Computed values

| Crystal | Space group | Functional | Remark | E_form [eV atom⁻¹] | experiment |
|---|---|---|---|---|---|
| RbMgCrBr6 | P312 | r²SCAN+rVV10 | doubtful: it includes the strain energy of another functional's geometry | -1.68 | - |
| hexagonal VSi₂ | - | DFT (r2SCAN) | - | -0.47 | formation enthalpy -122.2 kJ/mol (hexagonal, 298 K) |
| HfTa2Al2 | P4/mbm | rMS-RPBEl | doubtful: it includes the strain energy of another functional's geometry | -0.21 | - |
| Ca₃PdIn₃Sn₂ | #189 | hybrid DFT (HSE06) | doubtful: it includes the strain energy of another functional's geometry | -0.66 | - |
| PdSe | #131 | DFT (LDA) | doubtful: it includes the strain energy of another functional's geometry | -0.25 | - |
| In₆AsP₅ | #157 | r²SCAN+D3(BJ) | doubtful: it includes the strain energy of another functional's geometry | -0.35 | - |
| PtZnCo7 | Imm2 | DFT (r2SCAN) | doubtful: it includes the strain energy of another functional's geometry | -0.03 | - |
| NbMoSe3Te | Imm2 | rev-vdW-DF2 | - | -0.67 | - |